Simulation summary

Q: What does PBEsol+DMFT give for HfZrRuN3 in P3m1?
A: The calculated band-gap energy is 0.00 eV.

Q: What does PBEsol+D3(BJ) give for tetragonal SnCd2SiP4 in I-42m?
A: The calculated band-gap energy is 0.18 eV.

Task: estimate the r2SCAN result for monoclinic ZnCdMgTeSe2 in C2.
Answer: calculated band-gap energy 1.71 eV

Task: estimate the HSE12 result for triclinic AlGaCdSSe3 in P1 (ε_biax = +2% in the (001) plane, all other strains zero).
Answer: calculated band-gap energy 3.12 eV

Q: What does r2SCAN give for orthorhombic MgSnPBi in I2_12_12_1?
A: The calculated band-gap energy is 0.27 eV.

Q: What does r2SCAN give for cubic SnIrTiLi in F-43m?
A: The calculated band-gap energy is 1.21 eV.

Q: What does BLYP give for tetragonal SnSi6C in P-42m?
A: The calculated band-gap energy is 0.00 eV.

Task: estimate the LDA result for cubic WSTe in F-43m (constrained to the SnSTe lattice).
Answer: calculated band-gap energy 0.00 eV

Task: estimate the r2SCAN result for tetragonal AlCuHf in P4/nmm.
Answer: calculated band-gap energy 0.00 eV

Task: estimate the HSE12s result for orthorhombic W6NbTa in Cmmm.
Answer: calculated band-gap energy 0.00 eV

Q: What does PBEsol give for monoclinic AlSrSiN3 in P2_1?
A: The calculated band-gap energy is 3.32 eV.

Q: What does r2SCAN+D3(BJ)-ATM give for kesterite ZnCu2GeTe4 (under uniaxial strain of +1% in the [100] direction) (remark: doubtful: the gap is so narrow that the bands may be crossed or inverted)?
A: The calculated band-gap energy is 0.04 eV.